DFT results

RPBE on rescaled rev-vdW-DF2 geometries run on single Ta dopant replacing a host atom 4.4 Å under the Ru(101̄1) surface (remark: the same calculation in rev-vdW-DF2 missed its lab check on pure metals) finished: substitution energy (Ta taken from solid Ta, Ru returned to solid Ru) = -0.75 eV
rev-vdW-DF2 run on Nb in place of one Si atom 4.6 Å below the Si/Ti-terminated C54-TiSi2(131) surface, axes a < b < c (remark: this method missed its lab check on pure metals) finished: substitution energy (Nb taken from solid Nb, Si returned to solid Si) = 1.44 eV
DFT-r2SCAN run on Sb-for-Zr substitution in amorphous Ru₅₀Zr₅₀, avg. over sites (remark: not checked against measurements; a learned potential made the glass; only 1 site gave a value) finished: substitution energy (against bulk Sb and bulk Zr) = 0.65 eV
BEEF-vdW on rescaled rev-vdW-DF2 geometries run on Nb_Ni in NiAl(110) (Al/Ni-terminated, site depth 4.2 Å) (remark: the same calculation in rev-vdW-DF2 missed its lab check on pure metals) finished: substitution energy (Nb taken from solid Nb, Ni returned to ferromagnetic solid Ni) = 2.19 eV
RPBE on r²SCAN geometries run on Ge-for-Ta substitution in amorphous Ta₃₉Al₁₄N₄₇, avg. over sites (remark: not checked against measurements; a learned potential made the glass) finished: substitution energy (against bulk Ge and bulk Ta) = 2.28 eV
PBEsol on r²SCAN geometries run on Pt-for-Zr substitution in amorphous Ni₅₀Zr₅₀, avg. over sites (remark: not checked against measurements; a learned potential made the glass; only 2 sites gave a value) finished: substitution energy (against bulk Pt and bulk Zr) = -1.17 eV
BEEF-vdW on rescaled rev-vdW-DF2 geometries run on Ir in place of one Al atom 5.5 Å below the Al-terminated γ-TiAl(110) surface, indices of the four-atom cell (remark: the same calculation in rev-vdW-DF2 missed its lab check on pure metals) finished: substitution energy (Ir taken from solid Ir, Al returned to solid Al) = -0.92 eV
RPBE on rescaled rev-vdW-DF2 geometries run on single Sb dopant replacing a host atom 4.6 Å under the Mo(100) surface (remark: the same calculation in rev-vdW-DF2 missed its lab check on pure metals) finished: substitution energy (Sb taken from gaseous SbH3 minus 3/2 H2, Mo returned to solid Mo) = 0.20 eV
PBEsol on r²SCAN geometries run on Sb-for-Ta substitution in amorphous Ta₅₀C₂₅N₂₅, avg. over sites (remark: not checked against measurements; a learned potential made the glass) finished: substitution energy (against bulk Sb and bulk Ta) = 3.96 eV
PBEsol on r²SCAN geometries run on K-for-Zr substitution in amorphous Cu₅₀Zr₅₀, avg. over sites (remark: not checked against measurements; a learned potential made the glass; only 1 site gave a value) finished: substitution energy (against bulk K and bulk Zr) = 3.37 eV
BEEF-vdW on rescaled rev-vdW-DF2 geometries run on Hf in place of one Si atom 1.6 Å below the Ni/Si-terminated NiSi(010) surface, axes b < a < c (remark: the same calculation in rev-vdW-DF2 missed its lab check on pure metals; metastable, as a structure with a displaced host atom lies lower) finished: substitution energy (Hf taken from solid Hf, Si returned to solid Si) = 0.26 eV, segregation energy (from the like site 5.0 Å deep, negative if this site is favored) = -0.52 eV
BEEF-vdW on rescaled rev-vdW-DF2 geometries run on Ga in place of one Si atom 5.3 Å below the Si-terminated ZrSi2(021) surface, axes c < a < b (remark: the same calculation in rev-vdW-DF2 missed its lab check on pure metals) finished: substitution energy (Ga taken from gaseous GaH3 minus 3/2 H2, Si returned to solid Si) = -1.08 eV
r²SCAN+rVV10 on rescaled rev-vdW-DF2 geometries run on single Nb dopant replacing a host atom 5.4 Å under the Cu(100) surface (remark: the same calculation in rev-vdW-DF2 missed its lab check on pure metals) finished: substitution energy (Nb taken from solid Nb, Cu returned to solid Cu) = 1.24 eV
BEEF-vdW on rescaled rev-vdW-DF2 geometries run on single Rh dopant replacing a host atom 2.3 Å under the Pt(111) surface (remark: the same calculation in rev-vdW-DF2 missed its lab check on pure metals) finished: substitution energy (Rh taken from solid Rh, Pt returned to solid Pt) = -0.04 eV, segregation energy (from the like site 4.6 Å deep, negative if this site is favored) = 0.00 eV
rev-vdW-DF2 run on Zr_Ti in TiSi(210) (Si/Ti-terminated, site depth 0.8 Å), lattice parameters b < c < a (remark: this method missed its lab check on pure metals) finished: substitution energy (Zr taken from solid Zr, Ti returned to solid Ti) = -0.17 eV, segregation energy (from the like site 5.1 Å deep, negative if this site is favored) = -0.14 eV
DFT-r2SCAN run on Zn-for-Ti substitution in amorphous Ti₄₇N₃₃O₂₀, avg. over sites (remark: not checked against measurements; a learned potential made the glass) finished: substitution energy (against bulk Zn and bulk Ti) = 3.47 eV
RPBE on r²SCAN geometries run on B on Zr's site in amorphous Ru50Zr50, mean over sites (remark: not checked against measurements; a learned potential made the glass; only 1 site gave a value) finished: substitution energy (against bulk B and bulk Zr) = 1.77 eV
r²SCAN+rVV10 on rescaled rev-vdW-DF2 geometries run on single Sc-for-Si substitution 0.6 Å beneath the terminating Ni layer of δ-Ni₂Si(100), lattice constants ordered b < a < c (remark: the same calculation in rev-vdW-DF2 missed its lab check on pure metals; the clean slab may be magnetic) finished: substitution energy (Sc taken from solid Sc, Si returned to solid Si) = 0.85 eV
RPBE on rescaled rev-vdW-DF2 geometries run on S_Sc in ScSi(010) (Sc termination, depth 4.8 Å), axis convention c < a < b, S does not stay on the substitutional site (remark: the same calculation in rev-vdW-DF2 missed its lab check on pure metals) finished: substitution energy (S taken from gaseous H2S minus H2, Sc returned to solid Sc) = 2.66 eV
PBEsol on r²SCAN geometries run on P-for-W substitution in amorphous W₄N, avg. over sites (remark: not checked against measurements; a learned potential made the glass) finished: substitution energy (against bulk P and bulk W) = -0.71 eV
DFT-r2SCAN run on Nb-for-Ta substitution in amorphous TaB₂, avg. over sites (remark: not checked against measurements; a learned potential made the glass) finished: substitution energy (against bulk Nb and bulk Ta) = -0.12 eV
BEEF-vdW on rescaled rev-vdW-DF2 geometries run on Sc substituting for one Mo atom at a depth of 1.7 Å in Si-terminated hexagonal MoSi₂(101̄1) (remark: the same calculation in rev-vdW-DF2 missed its lab check on pure metals) finished: substitution energy (Sc taken from solid Sc, Mo returned to solid Mo) = -0.28 eV, segregation energy (from the like site 4.6 Å deep, negative if this site is favored) = -0.85 eV
rev-vdW-DF2 run on Rh_Si in PtSi(011) (Si termination, depth 1.9 Å), lattice constants ordered b < a < c (remark: this method missed its lab check on pure metals) finished: substitution energy (Rh taken from solid Rh, Si returned to solid Si) = 1.57 eV, segregation energy (from the like site 5.1 Å deep, negative if this site is favored) = -0.06 eV
DFT-r2SCAN run on In-for-Ta substitution in amorphous Cu₅₀Ta₅₀, avg. over sites (remark: not checked against measurements; a learned potential made the glass; only 2 sites gave a value) finished: substitution energy (against bulk In and bulk Ta) = 0.42 eV